Computed values

Formula & Symmetry & Method & Mean Ru–neighbor distance (8 nearest neighbors) [angstrom] & Mean Co–neighbor distance (8 nearest neighbors) [angstrom] \\
\hline
Mg$_{2}$Zr$_{6}$Co$_{3}$Ru$_{5}$ & Pm & r2SCAN meta-GGA & 2.769 & 2.750 \\